First-principles data

formula	case	method	remark	closest C···C contact [Å]	shortest C–Al distance [Å]	shortest C–Ni distance [Å]	closest Al···Al contact [Å]	shortest Al–Ni distance [Å]	closest Ni···Ni contact [Å]
amorphous Ni45Al30C25	melt-quenched	DFT-PBEsol	some light atoms bonded to each other; not fully relaxed; a learned potential made the glass	1.32	1.97	1.81	2.56	2.28	2.33